Calculations on Si: silicon with 1 C, 1 F and 1 H added, and 2 Si removed, structure 7af615 with r2SCAN yield an energy relative to the initial configuration of -2.01 eV. Calculations on SiO2: α-quartz with 2 H added, structure f2bf0c with PBEsol yield an energy relative to the initial configuration of -0.89 eV. With r2SCAN, we obtain for Al2O3: the α-Al2O3(0001) surface with 1 O and 3 H added, structure f67b8b an energy relative to the initial configuration of -0.99 eV. Calculations on In2O3: In2O3 with 3 O and 1 H added, in charge state −1, structure f15e6e with r2SCAN yield an energy relative to the initial configuration of -0.23 eV. With r2SCAN, we obtain for BN: monolayer hexagonal BN with 1 O added, and 2 B and 1 N removed, structure 2af4b7 an energy relative to the initial configuration of -0.87 eV. Calculations on HfO2: polar orthorhombic HfO2 with 1 C, 1 Ti and 1 H added, and 1 Hf removed, in charge state +1, structure 9c1917 with PBEsol yield an energy relative to the initial configuration of 0.01 eV. Calculations on SiC: 4H-SiC with 2 N and 1 Si added, structure 20e8f4 with PBEsol yield an energy relative to the initial configuration of -4.43 eV. With r2SCAN, we obtain for GaN: GaN with 1 Al and 2 H added, and 1 Ga removed, in charge state +2, structure fbb4e1 an energy relative to the initial configuration of -0.30 eV. Calculations on MgO: MgO with 2 B and 1 H added, and 2 Mg removed, in charge state +1, structure 68efa6 with PBEsol yield an energy relative to the initial configuration of 0.56 eV. With PBEsol, we obtain for CdTe: CdTe with 1 As and 3 Se added, and 3 Te removed, in charge state +1, structure 067af1 an energy relative to the initial configuration of 0.05 eV. With r2SCAN, we obtain for TiN: the TiN(001) surface with 1 C, 1 O and 2 H added, and 1 Ti removed, structure 714c7c an energy relative to the initial configuration of -1.71 eV. With r2SCAN, we obtain for MoS2: monolayer MoS2 with 4 O added, structure 34ced9 an energy relative to the initial configuration of -0.62 eV.